Computed values

gas-phase dissociation Ta(NtBu)H⁻ → Ta(NtBu)⁻ + H / ωB97M-V//ωB97X-D3(BJ) (remark: not checked against measurements) / dissociation energy at 0 K 3.20 eV
the gas-phase dissociation GaCl3(OMe2)⁺ → GaCl2(OMe2) + Cl⁺ / ωB97M-V//ωB97X-D3(BJ) (remark: not checked against measurements) / dissociation energy at 0 K 7.23 eV